We ran r²SCAN+rVV10 on Ge on Se's site in free-standing monolayer 2H-MoSe2 (remark: a lower bound, as the guest's own compounds aren't counted; not checked against measurements) and found that its formation energy in charge state 0, Mo-rich conditions, with Ge in equilibrium with diamond-structure Ge is 1.98 eV and its formation energy in charge state 0, Se-rich conditions, with Ge in equilibrium with diamond-structure Ge is 3.00 eV. We ran r²SCAN+rVV10 on Fe_Mo + H adatom pair in a suspended 2H-MoS2 monolayer (remark: not checked against measurements) and found that its formation energy when neutral (from bcc Fe, H2 gas and bcc Mo) is 3.49 eV. We ran rev-vdW-DF2 on free-standing 2H-WS2 monolayer with S at the W site (remark: not checked against measurements) and found that its formation energy when neutral (from α-S and bcc W) is 5.91 eV, its formation energy of the neutral defect under W-rich conditions is 7.16 eV and its formation energy of the neutral defect under S-rich conditions is 3.42 eV. We ran r²SCAN+rVV10 on N_Se in free-standing monolayer 1T-SnSe2 (remark: not checked against measurements) and found that its E^f[D^0] with N2 gas and solid Se as reservoirs is 2.70 eV. When Bi adatom on freestanding monolayer 1T-PtS2 is calculated with HSE06 (remark: depends on the cell's size; a hybrid suits the metal reservoir poorly; not checked against measurements), the neutral defect formation energy relative to bulk Bi is 1.80 eV. We ran r²SCAN+rVV10 on N_S(inner) in freestanding 1L TiS3 (remark: not checked against measurements) and found that its charge-neutral formation energy with respect to N2 gas and α-sulfur is 2.39 eV. When the Ti adatom defect in free-standing monolayer MoTe2 (2H phase) is calculated with HSE06 (remark: the same atoms are lower as another defect; not checked against measurements), the neutral formation energy referenced to hcp Ti is 2.70 eV. We ran rev-vdW-DF2 on Si on Ga's site in free-standing monolayer GaSe (remark: a carrier spreads over the cell; its spin or shape changed in this method; a lower bound, as the guest's own compounds aren't counted; not checked against measurements) and found that its formation energy in charge state 0, Ga-rich conditions, with Si in equilibrium with diamond-structure Si is 1.73 eV and its formation energy in charge state 0, Se-rich conditions, with Si in equilibrium with diamond-structure Si is 0.67 eV. When substitutional NH at the Se site in a freestanding InSe monolayer is calculated with rev-vdW-DF2 (remark: a lower bound, as the guest's own compounds aren't counted; not checked against measurements), the formation energy of the neutral defect under In-rich conditions, with N from N2 gas and H from H2 gas is -0.20 eV and the formation energy of the neutral defect under Se-rich conditions, with N from N2 gas and H from H2 gas is 0.69 eV. When In-for-N substitution in a suspended h-BN monolayer is calculated with HSE06 (remark: not checked against measurements), the formation energy when neutral (from solid In and N2 gas) is 8.70 eV. When free-standing 2H-WSe2 monolayer with Pd at the Se site is calculated with HSE06 (remark: a hybrid suits the metal reservoir poorly; a lower bound, as the guest's own compounds aren't counted; not checked against measurements), the ΔE_f, neutral charge state, W-rich, Pd supplied by fcc Pd is 1.30 eV and the ΔE_f, neutral charge state, Se-rich, Pd supplied by fcc Pd is 2.27 eV. When Ti on Hf's site in free-standing monolayer 1T-HfS2 is calculated with rev-vdW-DF2 (remark: not checked against measurements), the formation energy when neutral (from hcp Ti and hcp Hf) is 0.92 eV. We ran HSE06 on a vacancy of Te beside a vacancy of Te in the same plane in free-standing monolayer 2H-WTe2 (remark: not checked against measurements) and found that its neutral defect formation energy relative to bulk Te is 5.08 eV, its formation energy of the neutral defect under W-rich conditions is 4.69 eV and its formation energy of the neutral defect under Te-rich conditions is 5.08 eV. When isolated fluorine adatom on an unsupported phosphorene monolayer is calculated with r²SCAN+rVV10 (remark: not checked against measurements), the zero-charge defect formation energy, F2 gas reservoir is -2.11 eV. We ran r²SCAN+rVV10 on Na adatom on freestanding monolayer 1T-SnS2 (remark: depends on the cell's size; not checked against measurements) and found that its defect formation energy in the neutral charge state, with the Na chemical potential set by bcc Na is -1.37 eV. When Ru_Pt in free-standing monolayer 1T-PtSe2 is calculated with r²SCAN+rVV10 (remark: not checked against measurements), the formation energy when neutral (from hcp Ru and fcc Pt) is 1.22 eV.